Calculated properties

[r²SCAN ΔSCF on HSE06 geometries] o-phase Hf0.5Zr0.5O2(100) on an amorphous SiO2 layer, Si atom (bonded to 3 O at 1.62 to 1.63 Å and 1 Si at 2.40 Å; 1.2 Å from the defect's centre; 2.9 Å into the amorphous SiO2 from the interface) at an O vacancy (charge 0; 1.9 Å into the amorphous SiO2 from the interface) in a stack (remark: atoms' shifts narrowly missed their lab check; one small model of the interface; the alloy is an ordered stand-in; the frozen core made Si's shifts 12% too large in test molecules): Si 2p core-electron binding energy shift (ΔCEBE), zeroed at the interior average of the amorphous SiO2 film without the defect = -0.69 eV
[r²SCAN on r²SCAN+rVV10 geometries] amorphous phase of GeO2, reaction Ge-O + NH3 → Ge-NH2 + H-O of one molecule with one Ge-O bond, mean value for 3 representative bonds (remark: barely checked against measurements; a learned potential made the glass; probably about 0.2 eV too low, to judge by coupled cluster on molecules; at some sites the attacked bond doesn't fully break; a higher saddle may lie on the way; includes the molecule's move from another atom, where it may react more easily; at some sites a higher saddle may lie on the way): activation barrier ΔE‡ referenced to the molecule's most stable precursor state at the bond = 1.97 eV
[ωB97M-V//ωB97X-D3(BJ)] gas-phase dissociation Zr(NMe2)2(OH)⁺ → Zr(NMe2)(OH) + NMe2⁺ (rearranged) (remark: not checked against measurements; a ground state's spin is unsure; spin-contaminated): 0 K dissociation energy = 4.18 eV
[DFT (r2SCAN)] Ru substituting for Ni at the (011) twin boundary in MnP-type NiSi, 3.01 solute atoms per nm²: nearest-neighbor Ru-Si distance (shortest) = 2.27 angstrom, nearest-neighbor Ru-Ni distance (shortest) = 2.65 angstrom, Bader charge on the ruthenium solute = -1.08 e, change in grain boundary normal expansion with respect to the clean boundary = 0.03 angstrom
[PBEsol ΔSCF on r²SCAN geometries] monoclinic HfO2(001) film with TaN(001) top and bottom electrodes, Hf atom (bonded to 4 O at 1.97 to 2.20 Å and 1 C at 2.19 Å; bonded to the added C; 2.9 Å into the monoclinic HfO2(001) from the electrode's outer plane) at C on O's site (2.2 Å into the monoclinic HfO2(001) from the electrode's outer plane) in a stack (remark: atoms' shifts narrowly missed their lab check; one small model of the interface; the stack has a lower, rebuilt form; without the defect, a final state screened by an electron from the metal, up to 1 eV under the poorly screened one; a final state screened by an electron from the metal, up to 1 eV under the poorly screened one; the frozen core made Hf's shifts 21% too large in test molecules): Hf 4f chemical shift relative to the same atom in the absence of the defect = -0.52 eV, initial-state component of the Hf 4f CLS vs. the same atom in the defect-free cell = -0.53 eV, core-hole screening contribution to the Hf 4f shift with respect to the same atom in the absence of the defect = 0.01 eV
[rev-vdW-DF2] adlayer of NH3 on Al/Cu-terminated η2-CuAl(001) (axes b < c < a), slab area 1.23 × 10⁻¹⁴ cm² per cell: Φ at 6.5 adsorbates per nm² = 2.26 eV, average QTAIM (Bader) charge per adsorbate at 6.5 nm⁻² = -0.23 e
[HSE06 on r²SCAN geometries] amorphous Ga2O3, Ga atom (bonded to 4 O at 1.85 to 1.91 Å), defect-free, quenched sample 8 (remark: such values missed their lab check; a learned potential made the glass): ⁷¹Ga C_Q = 20.8 MHz
[hybrid DFT (HSE06)] β-Si3N4 (P63/m, #176), Ir_Si defect, charge -1, spin 1, about Cs symmetry, nucleus: Si with 4 N at 1.66 to 1.73 Å, 3.17 Å from the atom with the most spin (remark: the ground state is unsure; the isotropic part lacks core polarization): isotropic HFCC of ²⁹Si = -1.90 MHz, silicon-29 dipolar hyperfine coupling constant (A∥ − A_iso)/2 = 0.61 MHz
[ωB97X-D3(BJ)] reactant complex of the gas-phase oxidative addition Rh(acac) + HBr → RhH(acac)Br, triplet; acac: acetylacetonate: sum of Hirshfeld charges on the atoms of the first reactant = -0.14 e, summed atomic spin populations Σρ_spin of the reactant 1 fragment = 1.97
[HSE06 on r²SCAN geometries] amorphous In-Ga oxide (In:Ga = 2:1), Ga atom (neighbours O at 1.80, 1.86, 1.88 and 1.89 Å; nearest metal In at 2.98 Å; 2.52 Å from the defect) at an O vacancy (charge +2; the missing O was bonded to 3 Ga; nearest metals Ga at 2.2 Å, Ga at 2.5 Å, Ga at 2.6 Å, Ga at 2.8 Å and Ga at 3.1 Å) (remark: such values missed their lab check; a learned potential made the glass; the structure isn't a minimum in HSE06): ⁷¹Ga C_Q = 23.6 MHz, asymmetry parameter η of the electric field gradient tensor = 0.66
[hybrid DFT (HSE06)] Si_Hf point defect close to the interface of amorphous HfO2 on amorphous SiO2, at a depth of 0.3 Å in amorphous HfO2 from interface 2, 7-fold coordinated by O (remark: one site in one model; shallow levels aren't counted): stable defect charge at E_F − E_V = 0, with E_V that of a-HfO2 = 2 e, thermodynamically stable charge state for E_F at the a-HfO2 CBM = -2 e
[transition-state theory on RPBE//r²SCAN+rVV10] otherwise clean GaAs(111)B-2×2, reaction C(CH3)3* → H* + CH2C(CH3)2(g) (β-hydride elimination; the group's β H atom goes to the As atom that bore the alkyl) at two atoms of one trimer (As-C(CH3)3 and bare As), slab model with a 1.66 nm² lateral cell (remark: not checked against measurements; other bonds change too; this method's largest rise lies between other states): lg(k/s⁻¹), path start → TS, at 400 °C = 9.2, lg(k/s⁻¹), path start → TS, at 550 °C = 10.3, lg(k/s⁻¹), path start → TS, at 700 °C = 11.0
[DFT (r2SCAN)] amorphous oxide with a metal composition of In:Ga:Zn = 2:1:3, Zn atom (bonded to 4 O; 3.10 Å from the defect) at an O vacancy holding one H (charge +1; as H on metal; the missing O was bonded to 1 In, 1 Ga and 1 Zn; nearest metals Zn at 1.9 Å, In at 2.2 Å, In at 3.0 Å, Zn at 3.1 Å and Zn at 3.1 Å) (remark: such values missed their lab check; a learned potential made the glass; includes a lasting rearrangement of the glass; the sign means little, as η is near 1): nuclear quadrupole coupling constant C_Q of ⁶⁷Zn = -17.7 MHz, asymmetry parameter η of the electric field gradient tensor = 0.90
[DFT (r2SCAN)] amorphous In-Zn oxide (In:Zn = 5:1), O atom (bonded to 4 In; 2.98 Å from the defect) at an O vacancy holding one H (charge +1; as H on metal; the missing O was bonded to 3 In; nearest metals In at 2.1 Å, In at 2.3 Å, In at 2.4 Å, Zn at 3.1 Å and In at 3.8 Å) (remark: not checked against measurements; a learned potential made the glass; without the cell's charged background, about 0.2 eV higher per unit of positive charge; with the core hole its sign may differ): initial-state O 1s core-level shift (CLS) from the mean O binding energy in the defect-free film = 0.43 eV, initial-state contribution to the O 1s binding energy shift, referenced to the same atom with no defect present = 0.25 eV
[DFT (r2SCAN)] amorphous oxide with a metal composition of In:Ga:Zn = 5:1:3, O atom (bonded to 3 In and 1 Zn; 3.22 Å from the defect) at interstitial H (charge -1; as a hydroxyl; nearest metals In at 2.5 Å, In at 2.6 Å, In at 2.6 Å, Ga at 2.7 Å and Zn at 3.0 Å) (remark: such values missed their lab check; a learned potential made the glass; it may ionize in a larger cell; metals trap two of the electrons, and in HSE06 such forms are almost never as stable as charge +1): C_Q (e²qQ/h) of ¹⁷O = 1.85 MHz, asymmetry parameter η of the electric field gradient tensor = 0.47
[DFT (r2SCAN)] trigonal SiO2 (P3121, #152), cleavage along the (01-12) plane, α-quartz, cleavage plane in a 0.23 Å gap between layers, leaving one O-terminated and one Si-terminated face (remark: may depend on the slab's thickness; the indices depend on the axes' setting, which may be turned 180° about c from the usual one): rigid separation energy in the large-separation limit = 6.950 J/m2
[HSE06 on r²SCAN geometries] amorphous ternary oxide containing indium and gallium in a mole ratio of 1 to 5, Ga atom (bonded to 4 O at 1.83 to 1.91 Å), quenched structure 4, no defects (remark: such values missed their lab check; a learned potential made the glass): ⁷¹Ga C_Q = -19.2 MHz
[hybrid DFT (HSE06)] wurtzite GaN (P63mc), Mn on Ga's site next to a vacancy of N, charge -1, spin 2, about C1 symmetry, nucleus: Ga with 4 N at 1.92 to 1.96 Å, 5.36 Å from the atom with the most spin (remark: may be spin-contaminated; the isotropic part lacks core polarization): smallest-magnitude principal value of the ⁶⁹Ga hyperfine tensor = -14.8 MHz, ⁶⁹Ga principal hyperfine coupling constant (second largest in magnitude) = -14.9 MHz, gallium-69 hyperfine parameter along the principal axis of strongest coupling = -16.3 MHz
[PBEsol on r²SCAN+rVV10 geometries] perovskite-structured LaLuO3, P21/c phase, (111) film, biaxial strain of -2%, a ≤ b ≤ c in pseudocubic notation (remark: not checked against measurements): avg. O Born effective charge (BEC, aa component) = -2.54 e, mean Born effective charge Z*_bb of O = -2.72 e, mean cc component of the Born effective charge tensor of O = -2.72 e
[DFT (r2SCAN)] O_i in a-Ga-Zn-O (Ga:Zn = 1:1), charge 0, as a peroxide ion, with O bonded to Zn at 1.96 Å, Zn at 2.07 Å, and O bonded to Zn at 2.03 Å, Zn at 2.16 Å, Zn at 2.19 Å, Zn at 2.42 Å (remark: a learned potential made the glass): length of the O-O bond = 1.520 angstrom, harmonic wavenumber of the highest localised defect vibration (host immobilised) = 788 1/cm, average Bader charge of those O atoms = -0.73 e
[ωB97M-V//ωB97X-D3(BJ)] gaseous CoCp(CO)(NMe3), name: carbonyl(cyclopentadienyl)(trimethylamine)cobalt (remark: a ground state's spin is unsure): E(cation, optimized) − E(cation, neutral geometry) = -0.59 eV
[ωB97M-V/SMD//B3LYP-D4] second activated complex formed as water breaks the Ge–O bond of Ge(OH)3-OGe(OH)3 (a cluster mimicking GeO2) in an aqueous medium, 6 further explicit waters, in pure water, associative path; at this point: H transfer: Wiberg bond order (WBO) of the germanium–oxygen bond to the leaving group = 0.68, partial charge on the central Ge from IAO population analysis = 1.72 e, partial charge on the leaving oxygen from intrinsic atomic orbital analysis = -0.95 e
[r²SCAN ΔSCF on r²SCAN+rVV10 geometries] bare monoclinic HfO2(-111), Ta atom (in F4Ta; bonded to 4 F, and to 3 O of the surface) of reacted TaF5 (split into F4Ta (on Hf and O) and F (on Hf)), coverage 0.76 per nm² (remark: not checked against measurements; other products may be lower; less sure for a transition metal in a compound): Ta 4f7/2 chemical shift referenced to the tantalum atom bonded to 5 F in the free TaF5 molecule = -3.45 eV, initial-state contribution to the Ta 4f7/2 core-level shift relative to Ta bonded to 5 F in gas-phase TaF5 = -1.31 eV, final-state component ΔE_final of the Ta 4f7/2 shift from Ta bonded to 5 F in TaF5 gas = -2.14 eV
[ωB97M-V//r²SCAN+rVV10] (100) ScF3 at the fivefold site, reaction Sc(CF3COO)* + 2 F* → Sc vacancy + ScF2(CF3COO)(g) at a top Sc atom (originally bonded to 5 F), periodic surface cell, 1.62 nm² in area (remark: not checked against measurements; includes a rearrangement of the surface; the vacancy's form may be peculiar to r2SCAN+rVV10): desorption energy (E_des) of the etch product = 5.93 eV
[B3LYP-D4/C-PCM with no outer waters] aqueous [Zr(C5H8NO4)(OH)3(H2O)], distorted octahedral, singlet, ligand bound by 2 carboxyl O, protonated at amine N; ligand, in any protonation state: L-glutamate: O–H bond length for the most positively charged H = 0.970 angstrom, vibrational zero-point energy = 535.1 kJ mol⁻¹, CN(Zr) = 6
[DFT (PBEsol)] cubic Ni (Fm-3m, #225), free-standing (100) nanofilm (thickness 1.21 nm), number of atomic layers N = 7: relaxed interlayer spacing d_1,2 (layers numbered from the top) = 1.673 angstrom, relaxed interlayer spacing d_2,3 (layers numbered from the top) = 1.743 angstrom, relaxed interlayer spacing d_3,4 (layers numbered from the top) = 1.737 angstrom
[DFT (r2SCAN)] added Ti atom in a-Ta40W35Si25, relaxation started from the biggest holes in the network, averaged over sites (remark: this method missed its lab check; a learned potential made the glass; other atoms move most in some hops; the glass settled further at some sites; single hops understate the barrier to diffusion): E_m of the easiest single hop = 1.17 eV, transition-state solution energy for the easiest hop, relative to bulk titanium = 1.85 eV
[HISS] cubic In2O3, Mo_In–H_i complex, 6-fold O-coordinated In site, mean distance 2.19 Å, total magnetic moment 1 μB for q = +3 and 2 μB for q = +2 (remark: the pair isn't bound at some charges; this method missed its lab check): transition level ε(3+/2+) measured from the VBM = 2.25 eV, transition level ε(3+/2+) measured down from the CBM = 1.29 eV
[RPBE] 6-atom Nb cluster on the bare (001) surface of tetragonal, β-Mo2N-type W2N, most stable configuration found, no reaction with the surface (remark: the same calculation in r2SCAN+rVV10 missed its lab check; a larger cell may hold a lower, longer shape; rests on an intact structure that is metastable against reacting with the surface; the surface is metastable, as it has a lower form): energy released per atom when isolated adatoms aggregate into the cluster (positive if exothermic) = 0.74 eV, E_(N−1) + E_1 − E_N (adsorbed clusters and isolated adatom) = 0.95 eV, energy per metal atom referenced to the bulk phase of the metal = 0.60 eV, per-atom atomisation energy of the adsorbed cluster into gas-phase atoms, leaving the clean slab = 5.78 eV, energy required to break up into separate 4- and 2-atom clusters on the surface = 1.05 eV, energy required to break up into separate 3- and 3-atom clusters on the surface = 1.88 eV
[harmonic transition-state theory on optB88-vdW//rev-vdW-DF2] reaction W((CH3)3CN)2(N(CH3)2)2* → W((CH3)3CN)2(CH3NCH2)(N(CH3)2)* + H* on Si-terminated tetragonal WSi2(112) (remark: the same calculation in rev-vdW-DF2 missed its lab check on barriers): log10 k_f(200 °C) in s⁻¹ = -3.9, log10 k_f(300 °C) in s⁻¹ = -0.9, log10 k_f(400 °C) in s⁻¹ = 1.2, log10 of the reverse rate constant in s⁻¹ at 300 °C, per site at unit coverages = -2.1, log10 of the reaction probability per gas-surface collision at 300 °C = 0.0
[DFT (PBEsol)] diffusion of the pair of substitutional Co and a vacancy on Si sites along the (131) twin boundary in C54 TiSi2, cell setting with a < b < c (remark: not checked against measurements): diffusion barrier along [10-1] = 1.81 eV, migration energy in the plane, orthogonal to [10-1] = 1.81 eV, migration barrier along the easiest direction, referenced to bulk = 1.03 eV, migration barrier in the easiest direction minus the bulk's, plus the segregation energy = -1.18 eV
[r²SCAN+rVV10] zinc blende Zn0.67Mg0.33O with S on 2.08% of the anion sites, stress-free, one quasi-random Zn32Mg16O47S cell: volume per cation = 23.67 Å^3